DFT results

With HSE06, we obtain for the Y-H pair (Y_Hf–H_i) in monoclinic HfO2 [P21/c] (net spin 0 μB at charge 0 and 1 μB at charge -1) (remark: one charge is never the lowest (negative U); the host also self-traps holes; such values missed their lab check) a photoluminescence linewidth at 0 K for recombination of a valence-band hole with the defect in charge state -1 of 0.54 eV.
Calculations on the As-Sc pair (As_Si–Sc_Si) in 4H-SiC (on the hexagonal site of Si and the quasi-cubic site of Si, net spin 1 μB at charge +1 and 0 μB at charge 0) with HSE06 (remark: such values missed their lab check) yield a luminescence band width at 0 K for capture of an electron by the defect with charge +1 of 0.40 eV.